CaNiO₂ (space group P4/mmm) by rMS-RPBEl => reflectance (589 nm) 14.24 %, index of refraction at 589 nm 1.691, k at 589 nm 0.803, index of refraction at 193 nm 1.516, k at 193 nm 0.486